## the reaction RuCp2(g) + 10 HCOOH(g) → Ru(s) + 20 CO(g) + 15 H2(g)
ωB97M(2) with measured sublimation enthalpies results
remark: the same calculation in ωB97M-V missed its lab check
reaction enthalpy at 298 K: 14.64 eV

## reaction Ir(cod)Cp(g) + 26 HCOOH(g) → Ir(s) + 39 CO(g) + 43/2 H2(g) + 13 H2O(g), cod: 1,5-cyclooctadiene
ωB97M(2) with measured sublimation enthalpies results
remark: the same calculation in ωB97M-V missed its lab check
reaction enthalpy at 298 K: 24.03 eV

## reaction MoHCp(CO)3(g) + 1/4 CH3CH2OH(g) → Mo(s) + 13/8 CH2CHCCH(g) + 1/4 CH3CHO(g) + 3/2 CO2(g)
ωB97M-V with measured sublimation enthalpies results
remark: this method missed its lab check
reaction enthalpy at 298 K: 2.14 eV

## the reaction Rh(cod)Cp(g) + 69/2 H2O2(g) → Rh(s) + 13 CO2(g) + 43 H2O(g), cod: 1,5-cyclooctadiene
ωB97M-V with measured sublimation enthalpies results
remark: this method missed its lab check
reaction enthalpy at 298 K: -113.20 eV

## reaction 7 Al(C2H5)3(g) + TiF4(g) → Al3Ti(s) + 4 Al(C2H5)2F(g) + 13 C2H4(g) + 13/2 H2(g)
CCSD(T) with measured sublimation enthalpies and rev-vdW-DF2's formation energy of the solid results
reaction enthalpy at 298 K: 7.53 eV

## reaction Ti(N(CH3)2)4(g) + Si2Cl6(g) + H2(g) → TiSi2(s) + 4 CH3NCH2(g) + 6 HCl(g)
ωB97M-V with measured sublimation enthalpies and rev-vdW-DF2's formation energy of the solid results
remark: this method missed its lab check
reaction enthalpy at 298 K: 8.03 eV

## reaction Co(acac)2(g) + 3 SiH2Cl2(g) → CoSi2(s) + CH3CHCHC(CH3)O(g) + CH3CCH(g) + SiCl2(g) + HCHO(g) + CO(g) + 4 HCl(g) + H2O(g), acac: acetylacetonate
ωB97M-V with measured sublimation enthalpies and rev-vdW-DF2's formation energy of the solid results
remark: this method missed its lab check
reaction enthalpy at 298 K: 6.45 eV

## reaction MoF6(g) + 7 SiH3Cl(g) → MoSi2(s) + 3/2 SiF4(g) + 7/2 SiCl2(g) + 21/2 H2(g)
CCSD(T) with measured sublimation enthalpies and rev-vdW-DF2's formation energy of the solid results
reaction enthalpy at 298 K: -6.13 eV